Formula; Symmetry; Method; Remark; Top optical phonon [cm-1]; measured
monoclinic MoO3; Cc; r2SCAN; without LO-TO splitting; 1024; MoO3 (α, orthorhombic, Pnma): highest zone-centre phonon 995 cm⁻¹ (powder, Raman-active modes only, Raman scattering)
triclinic ScAl3O6; P1; PBEsol; without LO-TO splitting; 881; -
alpha-LiGaO2; R-3m; r2SCAN; without LO-TO splitting; 593; -
CsYZnSe3; Cmcm; r2SCAN+rVV10; without LO-TO splitting; 240; -
trigonal TlLaSnCl6; P3; r2SCAN+rVV10; without LO-TO splitting; 252; -
rhombohedral ZrNF; R-3m; r2SCAN+D4; without LO-TO splitting; 619; -
rhombohedral NaAsF6; R3; r2SCAN; without LO-TO splitting; 684; -
RaLaAgCl6; P-6; r2SCAN+rVV10; without LO-TO splitting; 233; -
KNO3; R3m; r2SCAN; without LO-TO splitting; 1373; -
chalcopyrite AgAlS2; -; r2SCAN; without LO-TO splitting; 441; -
orthorhombic Cs2NaAlSb2; Ibam; r2SCAN; without LO-TO splitting; 280; -
SrSnO3; R-3c; r2SCAN; without LO-TO splitting; 767; -